First-principles data

copper manganese germanide (Cu₂MnGe) (I4/mmm); r2SCAN, from the optical spectrum; conduction-electron plasma energy 6.17 eV
yttrium rhodium telluride (YRhTe) (F4̄3m); DFT-HSE06; calculated VBM–CBM gap 0.89 eV
Hf2ON2 (P1); r2SCAN+rVV10; crystal density 10.56 g cm⁻³; decomposition energy (negative if stable) -6 meV atom⁻¹; atomisation energy per atom 7.69 eV/atom
NaSc2B2O2 (R-3m); DFT-r2SCAN; crystal density 3.60 g cm⁻³; decomposition energy (negative if stable) 89 meV atom⁻¹; atomisation energy per atom 5.96 eV/atom; D(EF) 0.17 per eV per atom